* SSn$_5$Te$_4$ (R$\bar{3}$m): PBEsol shear modulus (Hill average) 29.37 GPa, Young's modulus (Hill average) 73.50 GPa, elastic constant C11 87.03 GPa, elastic constant C12 24.50 GPa, elastic constant C13 37.81 GPa, elastic constant C33 68.98 GPa
* Zr2BN (Cmcm), (001) surface, 9.5 Å film: HSE12s calculated band gap 0.00 eV